Simulation summary

According to DFT-r2SCAN, PoO2 (space group Pbcn, no. 60) has a ρ of 8.54 g/cm³, a decomposition energy ΔEd (compound minus competing phases) of 11 meV/atom and a cohesive energy of 3.69 eV atom⁻¹. In experiments on PoO2 (Fm-3m), the density is 8.9 g/cm³.
According to DFT-PBEsol, Na5CuO2Te (space group P4/mmm, no. 123) has a ρ of 3.06 g/cm³.